Simulation summary

Within PET-OMat-S (machine-learned potential), SnYN2 [R-3m] is found to have a compression modulus of 135 GPa.
CuLi2 [P4/mmm] was studied in MACE-MPA-0 (machine-learned potential), where its compression modulus equals 28 GPa.
Within PBEsol, MgV4InN2 [P-6m2] is found to have a compression modulus of 145 GPa.
Within PBEsol, tetragonal WBaO4 (started as C2/c) is found to have a compression modulus of 63 GPa. Measurements on WBaO4 (I41/a) find a bulk modulus of 57 GPa.
V4AlZn5 [P1] was studied in PBEsol, where its compression modulus equals 137 GPa.
YTi2InC [P4/mmm] was studied in SOGGA, where its compression modulus equals 126 GPa.
Rb2HCl [P4/mmm] was studied in r2SCAN, where its compression modulus equals 15 GPa.
Li2LaGaO4 [I-42m] was studied in HSEsol, where its compression modulus equals 127 GPa.